DFT results

SeO3 (space group R-3c), F_{O} center / the study of a defect in HSE06 (with r2SCAN+rVV10's lattice and size correction) / dopant donor ionisation energy from the conduction-band edge calculated with HSE06 0.08 eV / defect acceptor ionization energy EA − EV calculated with HSE06 2.22 eV / deepest defect level from the nearest band edge (HSE06) 0.08 eV
MgMoTeO6 (space group P21212), I on Te's site / the study of a defect in HSE06 (with r2SCAN+rVV10's lattice and size correction) / dopant donor ionisation energy from the conduction-band edge calculated with HSE06 1.40 eV / defect acceptor ionization energy EA − EV calculated with HSE06 2.90 eV / deepest defect level from the nearest band edge (HSE06) 1.40 eV
Ba2Si3O8 (space group P2_1/c), F_{O} center / the study of a defect in HSE06 (on r2SCAN's structures) / dopant donor ionisation energy from the conduction-band edge calculated with HSE06 1.28 eV / defect acceptor ionization energy EA − EV calculated with HSE06 5.02 eV / deepest defect level from the nearest band edge (HSE06) 1.28 eV
CsAlO2 (space group Fd-3m), F_{O} center / the study of a defect in HSE06 (on r2SCAN's structures) / dopant donor ionisation energy from the conduction-band edge calculated with HSE06 0.88 eV / defect acceptor ionization energy EA − EV calculated with HSE06 5.29 eV / deepest defect level from the nearest band edge (HSE06) 0.88 eV
alpha-SrTa2O6, F_{O} center / a hydrogen-like model (on r2SCAN's band mass) (remark: a hydrogen-like estimate) / dopant donor ionisation energy from the conduction-band edge calculated with HSE06 0.01 eV / deepest defect level from the nearest band edge (HSE06) 0.01 eV
CaGa2SiO6 (space group P-1), F_{O} center / the study of a defect in HSE06 (on r2SCAN's structures) / dopant donor ionisation energy from the conduction-band edge calculated with HSE06 0.72 eV / defect acceptor ionization energy EA − EV calculated with HSE06 4.66 eV / deepest defect level from the nearest band edge (HSE06) 0.72 eV
LaYAl2O6 (space group Pmn2_1), Si_{Al} center / the study of a defect in HSE06 (with r2SCAN's lattice and size correction) / dopant donor ionisation energy from the conduction-band edge calculated with HSE06 0.09 eV / defect acceptor ionization energy EA − EV calculated with HSE06 6.28 eV / deepest defect level from the nearest band edge (HSE06) 0.09 eV
monoclinic LaTaO4, Zr_{La} center / the study of a defect in HSE06 (with r2SCAN's lattice and size correction) / dopant donor ionisation energy from the conduction-band edge calculated with HSE06 0.07 eV / deepest defect level from the nearest band edge (HSE06) 0.64 eV
V4Re2Si4O25 (space group P-1), F_{O} center / the study of a defect in HSE06 (with r2SCAN+rVV10's lattice and size correction) / dopant donor ionisation energy from the conduction-band edge calculated with HSE06 2.29 eV / defect acceptor ionization energy EA − EV calculated with HSE06 4.93 eV / deepest defect level from the nearest band edge (HSE06) 2.29 eV
alpha-Ga2O3, F_{O} center / a hydrogen-like model (on r2SCAN's band mass) (remark: a hydrogen-like estimate) / dopant donor ionisation energy from the conduction-band edge calculated with HSE06 0.02 eV / deepest defect level from the nearest band edge (HSE06) 0.02 eV
Ti4V4Re2O25 (space group P-1), F_{O} center / the study of a defect in HSE06 (with r2SCAN+rVV10's lattice and size correction) / dopant donor ionisation energy from the conduction-band edge calculated with HSE06 1.01 eV / deepest defect level from the nearest band edge (HSE06) 1.01 eV
wolframite-type ScTaO4 (space group P2/c), Zr on Sc's site / the study of a defect in HSE06 (with r2SCAN's lattice and size correction) / dopant donor ionisation energy from the conduction-band edge calculated with HSE06 0.51 eV / defect acceptor ionization energy EA − EV calculated with HSE06 5.52 eV / deepest defect level from the nearest band edge (HSE06) 0.51 eV
Li2TiGeO5 (space group P4/nmm), F_{O} center / the study of a defect in HSE06 (on r2SCAN+rVV10's structures) / dopant donor ionisation energy from the conduction-band edge calculated with HSE06 1.56 eV / deepest defect level from the nearest band edge (HSE06) 1.56 eV
Na2MgSnSi4O12 (space group P2/c), F_{O} center / the study of a defect in HSE06 (on r2SCAN's structures) / dopant donor ionisation energy from the conduction-band edge calculated with HSE06 1.46 eV / defect acceptor ionization energy EA − EV calculated with HSE06 4.17 eV / deepest defect level from the nearest band edge (HSE06) 1.46 eV
LiBa2AlO4 (space group Cmc2_1), F_{O} center / the study of a defect in HSE06 (with r2SCAN's lattice and size correction) / dopant donor ionisation energy from the conduction-band edge calculated with HSE06 0.67 eV / defect acceptor ionization energy EA − EV calculated with HSE06 4.73 eV / deepest defect level from the nearest band edge (HSE06) 0.67 eV
β-NaAlO2, F_{O} center / a hydrogen-like model (on r2SCAN's band mass) (remark: a hydrogen-like estimate) / dopant donor ionisation energy from the conduction-band edge calculated with HSE06 0.20 eV / deepest defect level from the nearest band edge (HSE06) 0.20 eV